Computed values

orthorhombic AgNaO4P [No. 49] / r²SCAN / E_form: -1.76 eV/atom
hexagonal CsO2Sc [No. 194] / r²SCAN / crystal density: 5.40 g/cc / E_coh: 5.40 eV/atom
Mg3MnO4 [Pm-3m] / r2SCAN+rVV10 / bulk modulus: 169 GPa
rhombohedral AlLu3O6 [No. 146] / r²SCAN / crystal density: 8.93 g/cc / energy relative to the most stable decomposition products: 120 meV/atom / E_coh: 6.98 eV/atom
monoclinic Br6HoNa2Rb [No. 5] / r2SCAN+rVV10 (remark: 4f moments left out) / net magnetic moment μ: 0.00 μ_B/atom
RbYW2O8 [C2/c] / HSE06 / calculated smallest direct band-gap energy Eg,dir: 5.23 eV / crystal density: 6.91 g/cc / energy relative to the most stable decomposition products: -4 meV/atom
triclinic F12Li5Ni2 [No. 1] / r2SCAN+U / cell volume per atom: 9.5 Å^3/atom
MgZnTi2O6 [P-1] / r²SCAN / E_form: -2.95 eV/atom